DFT results

r2SCAN predicts that Ti2Pd9Al [P4/mmm] has a g(EF) of 0.34 per eV per atom.
r²SCAN+U predicts that BaDyFe4O7 [P1] has an electron effective mass for density of states calculations of 6.7 m_e, a conduction band effective density of states Nc at 300 K of 4.4e+20 cm⁻³, an energy separation to the next conduction band of the same spin of 0.08 eV, a ΔE from CBM to opposite-spin CBM of 0.42 eV, a hole eff. mass of 4.0 m_e and a valence band DOS mass of 2.3 m_e.